Computed values

With B2GP-PLYP-D3(BJ)//ωB97X-D3(BJ), we obtain for the gas-phase dissociation nBuNH2 → CH3CH2CH2CHNH2 + H (parent molecule: butylamine) (remark: not checked against measurements) a 0 K bond dissociation energy of 3.80 eV.
With DFT (r2SCAN), we obtain for an In atom (bonded to 7 O; 3.87 Å from the defect) at an O vacancy holding two H (charge 0; as two H on metals; the missing O was bonded to 1 In and 2 Ga; nearest metals Ga at 1.8 Å, In at 2.2 Å, Ga at 2.5 Å, Ga at 2.9 Å and Ga at 3.5 Å) in amorphous In-Ga-O with In:Ga = 3:1 (remark: such values missed their lab check, which had only other elements; a learned potential made the glass) a C_Q (e²qQ/h) of ¹¹⁵In of 261 MHz and an electric field gradient asymmetry parameter of 0.89.
Calculations on the gas-phase reaction Ag(hfac)(thf) → Ag(hfac) + THF (hfac: hexafluoroacetylacetonato, thf: tetrahydrofuran) with ωB97M(2)//PBE0-D3(BJ) (remark: not checked against measurements) yield a BDE_298 of 82.7 kJ mol⁻¹.
With hybrid DFT (HSE06), we obtain for W_Hf in monoclinic hafnium dioxide (q = +2) a 7th shortest W–O interatomic distance of 2.19 angstrom and a bond-stretching force constant k between W and its 7th closest O atom of -2.5 eV/Å².
Calculations on a short-circuited Pt(111)/wurtzite AlN(0001)/Pt(111) capacitor (film thickness 10 cation planes, face-centered cubic platinum strained in-plane to match the film, atomically sharp interfaces, single-domain state) with r2SCAN+rVV10 (remark: the same calculation in HSE06 missed its lab check; an electrode reconstructed) yield a φ_Bn at the interface where P points from the electrode into the film of 3.48 eV, an n-type SBH (polarization into the interface) of 3.51 eV, a hole SBH at the interface on the tail side of the polarization vector of 1.46 eV and a depth of the valence-band maximum below the electrode Fermi level (P toward the interface) of 1.42 eV.
Calculations on a substrate-free Hf0.5Zr0.5O2 film with a thickness of 4 cation layers, cut parallel to the (001) plane of the polar Pca21 crystal (after uptake of 2 H2O on each of the two surfaces of a 26 Å² cell, polar axis [001], Hf and Zr occupying alternate planes, face polarity assigned from the original cut) with LDA on r2SCAN+rVV10 geometries (remark: not checked against measurements; the film left that phase as it relaxed, and what it became depends on the search; sensitive to the arrangement of H) yield a vacuum level on the side the polarization points toward minus that on the opposite side of 0.01 eV.
With DFT (r2SCAN), we obtain for a nearest-neighbor H_i–Zn_Ga pair in gallium(III) phosphide (GaP) (charge 0, C3v symmetry, atom: the defect's H, with 1 P and 1 Zn as neighbours) a P–H–Zn bond angle of 179 °.
Calculations on calcium monosilicide (CaSi) (space group Cmcm) with PBEsol + defect scattering theory (remark: not checked against measurements) yield a residual resistivity per at.% excess Ca in the dilute limit, with Si vacancies as the compensating defect of 87.2 micro-ohm cm.
Calculations on an N atom (bonded to 4 Ti at 1.98 to 2.19 Å and 1 La at 2.50 Å; bonded to the added La; in the electrode's outer plane) at La on Ti's site (0.5 Å outside the electrode's outer plane) in a stack of monoclinic HfO2(010) between TiN(001) electrodes with 3.7 more O per nm² with LAK ΔSCF on r2SCAN geometries (remark: atoms' shifts narrowly missed their lab check; one small model of the interface) yield a N 1s CEBE (zero at E_F, scale calibrated to one measured line) of 396.03 eV and a N 1s binding energy shift with respect to the average peak position within the electrode without the defect of -1.06 eV.
Calculations on bis(ethylcyclopentadienyl)ruthenium adsorbed on a full inhibitor layer of 1-hexyne (bound by BuCCH → C6H9* + ½ H2; 5.6 per nm²) on clean TiN(100) (slab cell with a surface area of 1.78 nm²) with r2SCAN+rVV10 (remark: not checked against measurements) yield an energy change on adsorption of the intact molecule (negative if bound) of -0.54 eV.
Calculations on dissociative electron attachment to gas-phase (ZnBr2)2 yielding ZnBr2⁻ and ZnBr2 with r2SCAN-D4//ωB97X-D3(BJ) (remark: not checked against measurements) yield a 0 K thermochemical limit for the reaction of -0.39 eV.
With ωB97X-D3(BJ), we obtain for the transition state of the gas-phase protolysis Rh(C2H4)2(acac) + HCOOH → Rh(C2H4)2(HCOO) + Hacac (singlet path; Hacac: acetylacetone (enol), acac: acetylacetonate) a breaking Rh–O bond length of 2.10 angstrom, a bond order (Mayer) of the Rh–O bond undergoing cleavage of 0.32, a breaking H–O bond length of 1.20 angstrom, a bond order (Mayer) of the H–O bond undergoing cleavage of 0.54, a distance between the Rh and O atoms of the bond being made of 2.11 angstrom and a Mayer bond index for the forming Rh-O bond of 0.31.